Simulation summary

monoclinic HfO2 (P21/c), Si on Hf's site next to Sr on Hf's site, charge -1, spin 1/2, about C1 symmetry, nucleus: O with 1 Si at 1.73 Å, 1 Hf at 2.26 Å and 1 Sr at 2.61 Å, 2.08 Å from the atom with the most spin
functional: DFT-HSE06
remark: this charge is never the stable one
Fermi contact hyperfine coupling a_iso of ¹⁷O: -80.6 MHz
uniaxial hyperfine constant b of the oxygen-17 nucleus (A∥ = a + 2b): -75.8 MHz
e²qQ/h for ¹⁷O: 7.58 MHz
asymmetry parameter of the electric-field-gradient (EFG) tensor: 0.54
Voronoi spin population of the atom: 0.459 electrons
atomic s spin population ρs (PAW sphere): 0.013 electrons

monoclinic ZrO2 (P21/c), Au on Zr's site, charge 0, spin 1/2, about C1 symmetry, nucleus: O with 1 Au at 1.98 Å and 2 Zr at 2.11 to 2.16 Å, 2.78 Å from the atom with the most spin
functional: DD-PBE0 on HSE06 geometries
remark: this charge is never the stable one
Fermi contact hyperfine coupling a_iso of ¹⁷O: -5.39 MHz
uniaxial hyperfine constant b of the oxygen-17 nucleus (A∥ = a + 2b): -3.43 MHz
e²qQ/h for ¹⁷O: -7.28 MHz
Voronoi spin population of the atom: 0.018 electrons

α-aluminum oxide (R3̄c), Ga_Al-C_Al complex, charge 0, spin 1/2, about C1 symmetry, nucleus: O with 4 Al at 1.84 to 1.97 Å, 2.56 Å from the atom with the most spin
functional: PBEsol on HSE06 geometries
remark: this charge is never the stable one
Fermi contact hyperfine coupling a_iso of ¹⁷O: -7.29 MHz
uniaxial hyperfine constant b of the oxygen-17 nucleus (A∥ = a + 2b): -2.99 MHz
e²qQ/h for ¹⁷O: 2.37 MHz
Voronoi spin population of the atom: 0.021 electrons